Calculated properties

alpha-cristobalite SiO₂ (101) surface carrying 4.9 × 10¹⁴ single silanols/cm², band of the O-H stretch of weakly hydrogen-bonded OH bonded to Si (the higher in wavenumber of 2 such; 3 modes per cell) at the reacting site before the step O-H* + SiPh(OMe)3 → O-SiPh(OMe)2* + MeOH, lateral cell size 1.6 nm² | r²SCAN+rVV10 | mean length of the stretching bonds 0.964 Å | Cartesian force constant between the bond's two atoms (along the bond) 48.9 eV/Å² | hydrogen-bond length from H to O 2.55 Å